Compound	System	Functional	Remark	Result
zinc-blende Si0.5Ge0.5	interstitial copper atom, an ordered alloy, charge 0, spin 1/2, about Td symmetry, nucleus: Si with 4 Ge at 2.40 Å, 4.61 Å from the atom with the most spin, mean of 12 alike	r2SCAN on HSE06 geometries	probably depends on the cell's size; the isotropic part lacks core polarization	isotropic hyperfine interaction with the ²⁹Si nucleus -4.25 MHz; ²⁹Si anisotropic HFCC A_aniso (A∥ = A_iso + 2A_aniso) -1.23 MHz
orthorhombic Hf0.5Zr0.5O2 between TiN(111) electrodes with 5.6 more O per nm²	model's 9 O atoms bonded to three Ti and one Zr in the orthorhombic Hf0.5Zr0.5O2 in a stack	PBEsol on r2SCAN geometries	atoms' shifts narrowly missed their lab check; one small model of the interface; the oxide has a head-to-head domain wall; the shift's zero is unsure by a few tenths of an eV	mean initial-state O 1s binding-energy shift (relative to the mean line 3 to 5.5 Å from the metal in the orthorhombic Hf0.5Zr0.5O2) 0.00 eV; lowest initial-state O 1s binding-energy shift (relative to the mean line 3 to 5.5 Å from the metal in the orthorhombic Hf0.5Zr0.5O2) -0.11 eV; highest initial-state O 1s binding-energy shift (relative to the mean line 3 to 5.5 Å from the metal in the orthorhombic Hf0.5Zr0.5O2) 0.13 eV